Calculated properties

Within rev-vdW-DF2 on r²SCAN+rVV10 geometries, V adatom on a free-standing 1T-HfSe₂ monolayer containing a single top-layer Se vacancy (remark: the same calculation in r2SCAN+rVV10 missed its lab check; may not be converged) is found to have a transition-state energy relative to the isolated atom, for passage through the sheet of -2.07 eV and an ETS for penetration vs. adatom on the pristine sheet of 1.52 eV.
Within hybrid DFT (HSE06), Zn on Y's site in cubic Y2O3 [Ia-3] (on the Y site with 6 O neighbours at a mean 2.28 Å, net spin 0 μB at charge -1 and 1 μB at charge -2) (remark: it has rearranged away from the named sites; one charge is never the lowest (negative U); such values missed their lab check) is found to have a ΔE_rel at q = -1, initial geometry q = -2 of 1.73 eV.
CF₂/Cl-covered GaN(0001), 3 Cl per 4 top Ga (coverage 0.95 × 10¹⁴ cm⁻², molecular state) was studied in r²SCAN+rVV10 (remark: the slab has an unscreened polarization field; a bond of the surface opens), where its surface distortion energy equals 1.33 eV, its adsorbate deformation energy equals 0.09 eV, its adsorbate-slab interaction energy, excluding deformation energies equals -2.39 eV, its change in nonlocal dispersion energy on adsorption equals -0.25 eV, its ΔE_ZPE on adsorption equals 0.10 eV and its highest harmonic vibrational frequency of the adsorbate equals 1217 cm-1.
Al(CH₃)F₂ + HF → AlF₃ + CH₄ (gas-phase protonolysis) was studied in PBE0-D3(BJ)//ωB97X-D3(BJ) (remark: the same calculation in ωB97M-V missed its lab check on activation energies), where its activation enthalpy ΔH‡ at 298 K for the singlet pathway from isolated reactants equals -28.4 kJ/mol.
P trapped at a vacancy of Co in CoSi [P213] was studied in DFT (r2SCAN) (remark: not checked against measurements), where its log₁₀(N_vac/N_host) for a trapped P fraction of 0.5 at T = 100 °C equals -45.6, its log₁₀(N_vac/N_host) for a trapped P fraction of 0.5 at T = 400 °C equals -25.2 and its log₁₀(N_vac/N_host) for a trapped P fraction of 0.5 at T = 800 °C equals -15.8.
A Zn atom (neighbours O at 1.89, 1.91 and 1.92 Å; nearest metal Zn at 3.05 Å; 2.2 Å from the defect) at an O vacancy (charge +2; the missing O was bonded to 2 Ga and 1 Zn; nearest metals Zn at 2.2 Å, Ga at 2.7 Å, Ga at 3.3 Å, Ga at 3.5 Å and Zn at 3.5 Å) in non-crystalline Ga-Zn oxide of metal composition Ga:Zn = 2:1 was studied in HSE06 ΔSCF on r²SCAN geometries (remark: not checked against measurements; a learned potential made the glass; without the cell's charged background, about 0.2 eV higher per unit of positive charge), where its Zn 2p binding energy relative to the average for zinc in the defect-free film equals 0.29 eV.
Within r²SCAN+rVV10, interstitial Ag (Agᵢ) in gamma-indium(II) selenide is found to have a Bader charge on Ag for defect charge state q = +1 of 0.44 e.
W(NtBu)2(NMe2)2 adsorbed on bare rutile SnO2(110) (coverage 0.58 per nm², intact) was studied in r²SCAN+rVV10 (remark: partly dissociated, with a bond stretched by over 18%; the gap nearly closes, so it's sensitive to the cell and method), where its net atoms-in-molecules (Bader) charge on the adsorbate equals 0.51 e and its vacuum level shift ΔE_vac due to adsorption equals -1.44 eV.
Within LAK on r²SCAN geometries, an O atom (bonded to 2 Ga and 1 Zn; 2.90 Å from the defect) at an O vacancy holding one H (charge +1; as H on metal; the missing O was bonded to 3 Ga; nearest metals Ga at 1.8 Å, Ga at 2.3 Å, Ga at 3.1 Å, Zn at 3.1 Å and Ga at 3.5 Å) in non-crystalline Ga-Zn oxide of metal composition Ga:Zn = 5:1 (remark: such values missed their lab check; a learned potential made the glass) is found to have a ¹⁷O quadrupole coupling C_Q (eQV_zz/h) of 4.83 MHz.
Cd on In's site next to P on In's site in zinc-blende InP [F-43m] (charge +1, Cs symmetry, local vibrational mode: the 2nd highest of 9 found about its light atoms) was studied in HSE06 at r²SCAN's lattice (remark: further local modes may be missing), where its harmonic mode frequency ω (64-site supercell, Brillouin zone sampled at one point) equals 397 cm-1.
A C–Mg defect pair (CAl–MgAl) in corundum (aluminum(III) oxide) (charge +2, spin 1, about C1 symmetry, nucleus: Mg with 6 O at 1.94 to 2.25 Å, part of the defect, 1.97 Å from the atom with the most spin) was studied in r²SCAN on HSE06 geometries, where its net spin within the atom's Voronoi cell equals -0.002 electrons.
a regular Si-Si bond with added F near the interface of SiO2 on Si0.75Ge0.25(001) strained to Si (1.5 Å into the Si0.75Ge0.25 from interface 1) was studied in hybrid DFT (HSE06) (remark: one site in one model; the passivant doesn't stay bonded at the defect; the defect moves or rebonds away from this site; its depth differs with its charge; this method missed its lab check), where its Fermi-contact term A_iso for Ge-73, atom of highest spin density, q = 0 equals -108.3 MHz.
gaseous SnMe2Et (name: ethyldimethyltin) was studied in binary-encounter-Bethe (BEB) theory on G0W0 levels//ωB97X-D3(BJ) (remark: not checked against measurements), where its peak position of the electron-impact ionization cross section equals 64 eV.
Within RPBE at r²SCAN's lattice, a Hf–O defect pair (Hf(La)–Oᵢ) in A-lanthanum sesquioxide (charge -1, C3 but nearly C3v symmetry, local vibrational mode: the 3rd highest of 4, mostly of atoms other than the defect's O, 2-fold degenerate) (remark: its lab check passed, but had no case like this; the structure may be metastable in r2SCAN; may lie within the host's longitudinal optical band) is found to have a vibrational frequency in the harmonic approximation of 548 cm-1.
gaseous SnHBr3 (name: tribromohydridotin) was studied in binary-encounter-Bethe (BEB) theory on G0W0 levels//ωB97X-D3(BJ) (remark: not checked against measurements), where its total electron ionization cross section at 100 eV equals 15.4 Å², its total electron ionization cross section at 200 eV equals 11.3 Å², its total electron ionization cross section at 500 eV equals 6.25 Å² and its total electron ionization cross section at 1000 eV equals 3.69 Å².
a single Co adatom on Al(111) with Cu in a quarter of its top layer was studied in r²SCAN+rVV10 (remark: a lower site may have been missed; the adatom is metastable, as it's lower once it enters or rearranges the surface; functionals disagree on its spin; the added element's arrangement is assumed), where its place-exchange energy with a surface atom equals -0.831 eV.